Calculated properties

Task: estimate the PET-OMAD-S (machine-learned potential) result for HfSiC2 (P63mc).
Answer: mean atomic volume 13.1 A^3/atom

Q: What does LAK give for KCuO (P63/mmc)?
A: The theoretical bandgap is 0.00 eV.

Task: estimate the GGA-PBEsol result for In2GaAl3P6 (P-4m2) (-3% biaxial strain in the (110) plane).
Answer: mean atomic volume 21.2 A^3/atom

Experiment gives SnO (P4/nmm) a smallest direct gap of 2.27 eV.
Task: estimate the HSE06@PBE result for SnO (Cmc21).
Answer: theoretical lowest direct band-gap energy E_dir 2.396 eV

Task: estimate the GGA-PBEsol result for B2 TiCu (remark: without LO-TO splitting).
Answer: top zone-centre optical mode 206 1/cm

Q: What does HSE06@PBE give for ZrSi5C4Ge2 (R3)?
A: The theoretical lowest direct band-gap energy E_dir is 1.361 eV.

Q: What does GGA-PBE give for Nb2CoB2 (P4/mnc)?
A: The magnetization M is 0.30 μB per atom.

Q: What does PET-OMat-S+D3(BJ) (machine-learned potential) give for LiAgSe (P21) (+1% biaxial strain in the (001) plane)?
A: The mean atomic volume is 17.9 A^3/atom.

Q: What does B3LYP give for TiSiO4 (P2) (-3% biaxial strain in the (100) plane)?
A: The theoretical lowest direct band-gap energy E_dir is 6.049 eV.

Task: estimate the DFT-LDA result for GeSi2N4 (Pm) (+2% uniaxial strain along [010]).
Answer: longest Si–neighbour distance in the first coordination sphere 1.783 Å and ⟨ε_⊥⟩ -0.410 %

Task: estimate the HSE03 result for an isolated sheet of Mo2SeS3 (-1.6% biaxial strain in its plane).
Answer: theoretical lowest direct band-gap energy E_dir 2.190 eV

Task: estimate the r²SCAN+rVV10 result for WCr3O12 (Pm).
Answer: m_h* (harmonic average over directions) 2.372 m0